Simulation summary

Q: What does r2SCAN+rVV10 give for methoxo(methyl)bis(methylcyclopentadienyl)hafnium adsorbed on (101)-oriented α-cristobalite SiO₂ capped with 4.9 Cl atoms per nm² of surface (1.63 nm² cell)?
A: The d(H_ads–Cl_surf), shortest is 2.85 angstrom and the net molecular charge in the adsorbed state (Bader partitioning) is 0.01 e.